Simulation summary

At the LAK on r2SCAN geometries level, the 24 Zn atoms in a-InZnO (In:Zn = 2:1) (defect-free, melt-quenched sample 5) (remark: such values missed their lab check; a learned potential made the glass) shows an absolute zinc-67 quadrupolar coupling C_Q averaged over all zinc atoms of 22.1 MHz, a mean zinc-67 quadrupolar coupling magnitude C_Q for the 17 atoms with 4 oxygen nearest neighbours of 23.2 MHz and a mean zinc-67 quadrupolar coupling magnitude C_Q for the 7 atoms with 5 oxygen nearest neighbours of 19.3 MHz.

At the r2SCAN with semicore states level, the 48 Zn atoms in a-In–Ga–Zn–O with cation ratio In:Ga:Zn = 1:1:4 (defect-free, melt-quenched sample 5) (remark: such values missed their lab check; a learned potential made the glass) shows an absolute zinc-67 quadrupolar coupling C_Q averaged over all zinc atoms of 23.3 MHz, a mean zinc-67 quadrupolar coupling magnitude C_Q for the 39 atoms with 4 oxygen nearest neighbours of 22.6 MHz and a mean zinc-67 quadrupolar coupling magnitude C_Q for the 8 atoms with 5 oxygen nearest neighbours of 22.4 MHz.

At the LAK on r2SCAN geometries level, the 18 Zn atoms in a-In–Ga–Zn–O with cation ratio In:Ga:Zn = 1:2:1 (defect-free, melt-quenched sample 5) (remark: such values missed their lab check; a learned potential made the glass) shows an absolute zinc-67 quadrupolar coupling C_Q averaged over all zinc atoms of 18.2 MHz, a mean zinc-67 quadrupolar coupling magnitude C_Q for the 13 atoms with 4 oxygen nearest neighbours of 19.2 MHz and a mean zinc-67 quadrupolar coupling magnitude C_Q for the 5 atoms with 5 oxygen nearest neighbours of 15.8 MHz.